Calculated properties

| Compound | Symmetry | Case | Theory | Remark | IP [eV] |
|---|---|---|---|---|---|
| Cu2GaAlTe4 | I-4 | (001) surface plane, terminated by Ga (out of CuGa) over 2 Te, from the bulk band edges | r2SCAN+rVV10 | - | 4.8 |
| Bi2GeS4 | Pnma | (011) surface plane, terminated by S over BiS, from the bulk band edges | HSE06 | - | 5.5 |
| Ca2MgMoO6 | P2_1/c | (010) surface plane, terminated by O over O, from the bulk band edges | r2SCAN | - | 7.2 |
| InV2O6 | C2 | (010) surface, ending in InO2 over V, from the bulk band edges | HSE06 | - | 6.4 |
| SrCuSF | P4/nmm | (102) surface plane, terminated by CuF over SrS, from the bulk band edges | r2SCAN | - | 3.6 |
| Cu2MgSiSe4 | I-42m | (103) surface plane, terminated by Cu over Se, from the bulk band edges | HSE06 | - | 5.8 |
| BaY2NiO5 | Immm | (010) surface plane, terminated by 2 O over BaY2NiO, from the bulk band edges | HSE06 | - | 6.2 |
| K2NiF4-type Ca2SiO4 | - | (101) surface plane, terminated by a half layer of Ca over O, from the bulk band edges | r2SCAN | - | 3.4 |
| Sr3Nb2O8 | R-3m | (01-12) surface plane, terminated by O over SrO, from the bulk band edges | HSE06 | - | 6.9 |
| Sr5V3O12F | P63/m | (0001) surface, ending in half a plane of Sr over 3 O, from the bulk band edges | r2SCAN | - | 6.2 |
| WMoS4 | P-3m1 | (0001) surface plane, terminated by S over W, S, S and Mo, from the bulk band edges | HSE06 | - | 5.5 |
| MnAl2O4 spinel | - | (100) surface plane, terminated by a half layer of Mn over 2 O, from the bulk band edges | r2SCAN+U | - | 5.3 |
| SrAlO(BO3) | Pccn | (110) surface, ending in O over O and Al, from the bulk band edges | HSE06 | - | 8.3 |
| Rb2AgAsS4 | P-1 | (10-1) surface, ending in Ag over Rb2S2, from the bulk band edges | HSE06 | - | 5.3 |
| CaWO4 | I4_1/a | (001) surface plane, terminated by 2 O over CaW, from the bulk band edges | r2SCAN | - | 7.9 |
| HgCdO2 | R-3m | (11-20) surface plane, terminated by HgCdO2 over HgCdO2, from the bulk band edges | HSE06 | - | 6.0 |
| Ca2V2O7(O2) | C2/c | (001) surface plane, terminated by O over O, from the bulk band edges | r2SCAN | - | 7.7 |
| SrGe2B2O8 | Pnma | (001) surface plane, terminated by Ge2O2 over O, from the bulk band edges | r2SCAN | - | 7.9 |
| Tl2MnF5·H2O | Cmcm | (100) surface plane, terminated by Tl over F, from the bulk band edges | r2SCAN+U+rVV10 | - | 6.1 |
| Cu3POSe3 | Cm | (010) surface plane, terminated by CuPOSe over Cu, from the bulk band edges | r2SCAN | - | 5.2 |
| Ag3VSe2S2 | Cmm2 | (201) surface, ending in 3 Ag over Se, from the bulk band edges | r2SCAN+rVV10 | - | 6.0 |
| Bi2Mg4O9 | P-3c1 | (0001) surface, ending in Mg over 3 O, from the bulk band edges | r2SCAN | - | 6.1 |
| xenotime YPO4 | I41/amd | (101) surface, ending in Y over 2 O, from the bulk band edges | r2SCAN | - | 5.5 |
| C2H8Cl2CuN4 | C2/c | (11-1) surface plane, terminated by 3 N over H2N, from the bulk band edges | r2SCAN+rVV10 | - | 6.4 |
| Rb2ZnH4 | Pnma | (001) surface, ending in Rb over 2 H, from the bulk band edges | HSE06 | - | 4.8 |
| CuRhSnS4 | Imma | (011) surface plane, terminated by a half layer of Sn over Cu, from the bulk band edges | HSE06 | - | 5.6 |
| CaZn3(CO3)4 | R32 | (11-23) surface plane, terminated by O over 2 O and C, from the bulk band edges | r2SCAN | - | 6.7 |
| Y2(CN2)3 | R-3c | (01-12) surface plane, terminated by N over C, from the bulk band edges | r2SCAN | - | 6.5 |
| PbSb2Te4 | R-3m | (10-14) surface plane, terminated by a half layer of Pb over Te, from the bulk band edges | HSE06 | - | 4.6 |
| Ca2BiVO6 | Cmc21 | (110) surface, ending in O over CaO, from the bulk band edges | HSE06 | - | 5.9 |
| skutterudite Rh2Ge3Se3 | - | (11-20) surface plane, terminated by a half layer of Rh4Ge2Se2 over Ge2Se2, from the bulk band edges | HSE06 | - | 4.7 |
| Sm3MnAlS7 | P6_3 | (11-20) surface plane, terminated by a half layer of S over S (out of SmS2), Sm, SmS (out of SmS2), a half layer of S and Sm, from the bulk band edges | r2SCAN | 4f levels left out | 5.9 |